Simulation summary

We ran r2SCAN+U with the gap of HSE06, with independent particles on orthorhombic Gd2TiO5 and found that its film's extinction coefficient k at 248 nm is 0.00 and its film's refractive index n at 248 nm is 2.43.
When TbRh3Be2 [No. 191] is calculated with r2SCAN, with independent particles, the film's extinction coefficient k at 248 nm is 2.13 and the film's refractive index n at 248 nm is 1.83.